Q: What does r²SCAN on HSE06 geometries give for the point defect Ca_Si in 4H-SiC (No. 186) (4H polytype, charge -1, spin 1/2, on the quasi-cubic site of Si, about Cs symmetry, nucleus: C with 3 Si at 1.80 to 1.81 Å and 1 Ca at 2.23 Å, 3.76 Å from the atom with the most spin, mean of 2 alike)?
A: The site spin magnetisation (Voronoi-cell integration) is 0.047 electrons.

Q: What does DD-PBE0 on HSE06 geometries give for the F_O–W_Hf center in ordered Hf0.5Zr0.5O2 (No. 7) (polar orthorhombic phase, Hf and Zr in alternate (001) planes, charge -1, spin 1, on the O site with 2 Hf and 1 Zr at a mean 2.11 Å, about C1 symmetry, nucleus: Hf with 7 O at 2.06 to 2.21 Å, 3.18 Å from the atom with the most spin)?
A: The site spin magnetisation (Voronoi-cell integration) is 0.033 electrons.

Q: What does r²SCAN on HSE06 geometries give for C on Al's site next to Ca on Al's site in α-Al2O3 (R-3c) (charge -1, spin 1/2, about C1 symmetry, nucleus: Al with 6 O at 1.83 to 1.97 Å, 2.7 Å from the atom with the most spin)?
A: The site spin magnetisation (Voronoi-cell integration) is 0.010 electrons.

Q: What does DD-PBE0 on HSE06 geometries give for the C_O–V_O center in ferroelectric orthorhombic HfO2 (charge +3, spin 1/2, on the O site with 3 Hf at a mean 2.10 Å and the O site with 4 Hf at a mean 2.18 Å, about C1 symmetry, nucleus: Hf with 6 O at 2.02 to 2.18 Å, 2.99 Å from the atom with the most spin) (remark: the electron may be partly the host's own)?
A: The site spin magnetisation (Voronoi-cell integration) is 0.031 electrons.

Task: estimate the r²SCAN on HSE06 geometries result for the point defect F_O in zircon (ZrSiO4) (charge 0, spin 1/2, about Cs symmetry, nucleus: Zr with 7 O at 2.06 to 2.28 Å and 1 F at 2.28 Å, 3.91 Å from the atom with the most spin) (remark: this charge is never the stable one).
Answer: site spin magnetisation (Voronoi-cell integration) 0.040 electrons

Task: estimate the r²SCAN on HSE06 geometries result for the point defect Zn_Si in zincblende Si0.5Ge0.5 (No. 216) (an ordered alloy, charge -1, spin 1/2, about Cs symmetry, nucleus: Si with 4 Ge at 2.40 to 2.41 Å, 6.05 Å from the atom with the most spin, mean of 2 alike) (remark: probably depends on the cell's size).
Answer: site spin magnetisation (Voronoi-cell integration) 0.027 electrons

Task: estimate the DD-PBE0 on HSE06 geometries result for the Al_Ge–N_Ge center in diamond-cubic Ge (No. 227) (at the measured lattice, charge -1, spin 1/2, about Cs symmetry, nucleus: Ge with 4 Ge at 2.45 Å, 4.06 Å from the atom with the most spin) (remark: this charge is never the stable one).
Answer: site spin magnetisation (Voronoi-cell integration) 0.031 electrons

Task: estimate the r²SCAN on HSE06 geometries result for the point defect Si_Y in C-type Y2O3 (charge +2, spin 1/2, on the Y site with 6 O at a mean 2.28 Å, about C1 symmetry, nucleus: Y with 6 O at 2.19 to 2.43 Å, 2.31 Å from the atom with the most spin).
Answer: site spin magnetisation (Voronoi-cell integration) -0.007 electrons

Task: estimate the DD-PBE0 on HSE06 geometries result for Au on Si's site next to Te on Si's site in diamond cubic Si (Fd-3m) (charge +1, spin 1, about C3v symmetry, nucleus: Si with 3 Si at 2.32 to 2.34 Å and 1 Au at 2.40 Å, 2.4 Å from the atom with the most spin, mean of 3 alike) (remark: the ground state is unsure).
Answer: site spin magnetisation (Voronoi-cell integration) 0.236 electrons

Q: What does HSE06 give for the point defect Ga_Zr in monoclinic ZrO2 (No. 14) (charge +1, spin 1, about C1 symmetry, nucleus: Zr with 7 O at 2.06 to 2.27 Å, 3.72 Å from the atom with the most spin) (remark: a lower, rearranged state exists)?
A: The site spin magnetisation (Voronoi-cell integration) is -0.021 electrons, the spin-up minus spin-down s occupation in the atom's PAW sphere is -0.004 electrons, the p-projected spin magnetization within the atom's PAW sphere is -0.001 electrons and the Nd↑ − Nd↓ in the atom's PAW sphere is -0.016 electrons.

Task: estimate the HSE06 result for the C_Si–Hf_Si center in beta-Si3N4 (charge -3, spin 1/2, about C1 symmetry, nucleus: Si with 4 N at 1.69 to 1.75 Å, 4.06 Å from the atom with the most spin).
Answer: site spin magnetisation (Voronoi-cell integration) 0.007 electrons, spin-up minus spin-down s occupation in the atom's PAW sphere 0.002 electrons, p-projected spin magnetization within the atom's PAW sphere 0.003 electrons and Nd↑ − Nd↓ in the atom's PAW sphere 0.001 electrons

Q: What does r²SCAN on HSE06 geometries give for the F_O–Y_Hf center in hafnon (HfSiO4) (charge +1, spin 1/2, about Cs symmetry, nucleus: Si with 4 O at 1.60 to 1.69 Å, 1.69 Å from the atom with the most spin)?
A: The site spin magnetisation (Voronoi-cell integration) is -0.013 electrons.

Q: What does HSE06 give for the point defect Ga_P in zincblende GaP (charge 0, spin 1, about C3v symmetry, nucleus: P with 4 Ga at 2.33 to 2.36 Å, 4.0 Å from the atom with the most spin, mean of 3 alike) (remark: the ground state is unsure)?
A: The site spin magnetisation (Voronoi-cell integration) is 0.021 electrons, the spin-up minus spin-down s occupation in the atom's PAW sphere is 0.001 electrons, the p-projected spin magnetization within the atom's PAW sphere is 0.011 electrons and the Nd↑ − Nd↓ in the atom's PAW sphere is 0.001 electrons.

Task: estimate the DD-PBE0 on HSE06 geometries result for the As_Si–Ga_Si center in alpha-quartz SiO2 (charge +1, spin 1/2, about C1 symmetry, nucleus: Si with 4 O at 1.59 to 1.70 Å, 1.7 Å from the atom with the most spin) (remark: HSE06, which gave the structure, may spread the hole too far).
Answer: site spin magnetisation (Voronoi-cell integration) -0.011 electrons